{"formula": "dissociation step Mo(NH2)(CO)5(ad) → Mo(CO)5(ad) + NH2(ad) on β-Mo2N(001) with mixed Mo/N termination", "xc": "rev-vdW-DF2", "remark": "this method puts whole depositions too far uphill", "ΔEr (each adsorbed species calculated separately) [eV]": -1.36}
{"formula": "Pt(111) with 0.9 O per nm² on its terrace", "case": "etch step *PtO + *O → PtO2(g) (the Pt is an adatom, and takes O from the terrace), 1.07 nm² cell", "xc": "rev-vdW-DF2//r2SCAN+rVV10", "remark": "not checked against measurements; a structure isn't fully relaxed; its electronic state is in doubt", "E(adsorbed product, lowest form found) − E(reactant state) [eV]": -0.47, "desorption energy of the gaseous product from its lowest adsorbed form found [eV]": 2.84}
{"formula": "stepped Si(001)-(2×1) with rebonded SB steps, H-terminated except at the reaction site", "case": "reaction AsH3(g) → AsH2* + H* (dissociative adsorption) at two neighbouring rebonded atoms at a step's foot (bare Ge and bare Ge), slab model with a 4.73 nm² lateral cell", "xc": "RPBE//r2SCAN+rVV10", "remark": "not checked against measurements", "precursor-state adsorption energy before reaction (negative = bound) [eV]": -0.38, "energy of the product relative to the separated reactants [eV]": -1.66}
{"formula": "aqueous conversion of [Co(CO3)(H2O)4] (distorted octahedral, quartet, ligand bound by 2 O) to [Co(CO3)(H2O)5] (octahedral, quartet, ligand bound by 1 O)", "case": "balanced by liquid water; ligand, in any protonation state: carbonate", "xc": "PBE0-D3(BJ)/SMD//B3LYP-D4 with no outer waters", "remark": "not checked against measurements", "standard Gibbs free energy change at 25 °C [kJ mol⁻¹]": 11.6}